Calculated properties

Compound & Symmetry & Case & Method & Remark & Surface energy [J m-2] \\
\hline
Y$_6$Rh$_5$Ga(001) & Immm & 14.5 Å film & HISS & doubtful: it includes the strain energy of another functional's geometry & 1.29 \\
KGeVCl$_6$(11$\bar{2}$0) & P312 & 6.5 Å film & r²SCAN & - & 0.06 \\
PtIn$_5$(100) & I4/mcm & 3.5 Å film & PBEsol & - & 0.70 \\
Heusler YCu$_2$In(110) & Fm$\bar{3}$m & 4.6 Å film & HSE06 & doubtful: it includes the strain energy of another functional's geometry & 1.24 \\
Ti$_3$Nb$_2$Ru$_5$(110) & P2/m & 8.4 Å film & PET-OMAD-S (machine-learned potential) & - & 2.59 \\
Ca2PF & Pmmn & (010) surface, 4.2 Å film & PBEsol & - & 0.66 \\
CoPt$_4$Cu$_5$(100) & P$\bar{1}$ & 8.5 Å film & PBEsol & - & 2.13 \\
MoPd$_8$(110) & I4/mmm & 11.6 Å film & SevenNet-0 (machine-learned potential) & - & 1.16 \\
zeta-V$_4$C$_3$(11$\bar{2}$0) & - & 5.8 Å film & N12 & doubtful: it includes the strain energy of another functional's geometry & 3.41 \\
KCN & Pmmn & (001) surface, 15.8 Å film & r²SCAN & - & 0.32 \\
LiBaBi(100) & P4/nmm & 10.0 Å film & WC & doubtful: it includes the strain energy of another functional's geometry & 0.72 \\
ScGa$_2$AlO$_6$(001) & C2/c & 10.3 Å film & r²SCAN & - & 1.54 \\
TiRuP & P-62m & (10-10) surface, 21.5 Å film & LDA & doubtful: it includes the strain energy of another functional's geometry & 2.77 \\
MnPt$_2$Cu$_6$(100) & C2/m & 5.3 Å film & LDA+SOC & not the ground state; doubtful: it includes the strain energy of another functional's geometry & 2.10 \\
WAlO$_4$(010) & P2$_1$/c & 4.5 Å film & PET-MAD-S 1.6 (machine-learned potential) & - & 1.11 \\
SrAgGe3 & I4mm & (100) surface, 9.1 Å film & r²SCAN & - & 0.56 \\